First-principles data

compound & symmetry & system & method & result \\
\hline
Hg3AsSe3SI & P63mc & sheet, 1 layer & r²SCAN+D3(BJ) & average distance from each atom to its closest neighbor 2.505 Å; thickness between the outermost atoms 3.563 Å; unit-cell parameter a 7.593 Å \\
PdAg2 & C2/m & (100) facet, 4.6 Å film & DFT-PBEsol & average distance from each atom to its closest neighbor 2.738 Å; film thickness (nucleus to nucleus) 2.469 Å; minimum atomic pair distance r_min 2.664 Å \\
Cu & - & (110) facet, 5.0 Å film & DFT (LDA) & average distance from each atom to its closest neighbor 2.420 Å; film thickness (nucleus to nucleus) 3.544 Å; minimum atomic pair distance r_min 2.420 Å \\
CoNiAl2 & Cmcm & (001) facet, 4.1 Å film & DFT-PBE & average distance from each atom to its closest neighbor 2.470 Å; film thickness (nucleus to nucleus) 2.219 Å; minimum atomic pair distance r_min 2.461 Å \\